Simulation summary

| Compound | Space group | Method | Theoretical bandgap energy [eV] |
|---|---|---|---|
| Mn2Ba3S6 | I4/mmm, no. 139 | HSE06 | 0.00 |
| C6H14CuO8 | P21/c | HSE06 | 4.40 |
| K2AgMnCl6 | C2/m | HSE06 | 0.00 |
| AgBiSF2 | Cmcm | HSE06 | 3.19 |
| V2Se9 | C2/c, no. 15 | HSE06 | 1.63 |
| Fe7(AsO4)6 | P-1 | HSE06 | 1.58 |
| SrMn3As3O12 | Imma, no. 74 | HSE06 | 1.69 |
| K2Be2O3 | P21/c | HSE06 | 5.10 |